With r2SCAN, we obtain for Ga3AlAs4 in Amm2 a calculated density of 4.881 g/cc, a mean distance to the closest neighbouring atom of 2.454 Å, a lattice parameter a of 4.013 Å, a cell length b of 8.020 Å, a c-axis lattice parameter of 11.33 Å and an As–neighbour distance averaged over the 4 closest atoms of 2.455 Å.